crystal & space group & system & functional & result \\
\hline
Ag$_8$Cu & - & (001) film, thickness ≈ 11 Å, indexed as {311} in the underlying cubic cell & MS-B86bl & work function 4.1 eV \\
Fe4Co3 & R-3m & - & MACE-MPA-0 (machine-learned potential) & formation energy 0.0 eV per atom \\